Computed values

La on Zr's site next to Y on Zr's site in monoclinic ZrO2 (space group P21/c) (charge 0, atom: Y with 7 O at 2.13 to 2.47 Å, part of the defect) was studied in PBEsol ΔSCF on r2SCAN geometries (remark: such values missed their lab check, which had only other elements), where its Y 3d core-level shift with respect to Y_Zr in the -1 charge state equals 0.45 eV.
Y on Hf's site next to a vacancy of O in monoclinic HfO2 (space group P21/c) (charge +1, on the O site with 3 Hf at 2.04 to 2.14 Å, atom: Y with 6 O at 2.15 to 2.30 Å, part of the defect) was studied in r2SCAN ΔSCF (remark: such values missed their lab check, which had only other elements), where its Y 3d core-level shift with respect to Y_Hf in the -1 charge state equals 0.91 eV, its Y 3d initial-state CLS vs. Y_Hf (q = -1) equals 0.97 eV and its core-hole screening contribution to the Y 3d binding-energy shift with respect to substitutional Y_Hf with charge -1 equals -0.06 eV.
The complex formed by a La substitutional on Al and an Y substitutional on Al (LaAl–YAl) in α-Al₂O₃ (space group R3̄c) (charge 0, atom: Y with 10 O at 2.04 to 3.06 Å, part of the defect) was studied in HSE06 ΔSCF on r2SCAN geometries (remark: such values missed their lab check, which had only other elements), where its Y 3d core-level shift with respect to Y_Al in the 0 charge state equals 0.10 eV.
Within PBEsol ΔSCF on r2SCAN geometries, the complex formed by a P substitutional on Si and an Y substitutional on Zr (PSi–YZr) in zircon-type ZrSiO₄ (charge 0, atom: Y with 8 O at 2.22 to 2.44 Å, part of the defect) (remark: such values missed their lab check, which had only other elements) is found to have an Y 3d core-level shift with respect to Y_Zr in the -1 charge state of 0.44 eV.
The complex formed by an Al substitutional on Y and an O interstitial (Al_Y–Oᵢ) in bixbyite Y₂O₃ (charge -2, on the Y site with 6 O at 2.25 to 2.33 Å, atom: Y with 7 O at 2.22 to 2.52 Å, 2.2 Å from the defect) was studied in PBEsol ΔSCF on r2SCAN geometries (remark: such values missed their lab check, which had only other elements), where its Y 3d BE shift referenced to the same crystallographic site in the pristine host equals -0.47 eV and its ΔEB(Y 3d) relative to the perfect-crystal Y site average equals -0.49 eV.
Within HSE06 ΔSCF on r2SCAN geometries, the complex formed by a Li substitutional on Al and an Y substitutional on Al (LiAl–YAl) in AlN (charge -2, atom: Y with 5 N at 2.08 to 2.74 Å, part of the defect) (remark: such values missed their lab check, which had only other elements) is found to have an Y 3d core-level shift with respect to Y_Al in the 0 charge state of -1.30 eV.
Within HSE06 ΔSCF on r2SCAN geometries, interstitial Y in diamond cubic Si (space group Fd-3m) (charge +3, atom: Y with 10 Si at 2.60 to 2.86 Å, part of the defect) (remark: such values missed their lab check, which had only other elements; one k-point can split like atoms by about 0.3 eV) is found to have an Y 3d core-level shift with respect to Y_Si in the -1 charge state of 0.49 eV.